ZrGeTe4 [Cmc21], (110) surface, 11.6 Å film by r2SCAN => electron affinity 4.25 eV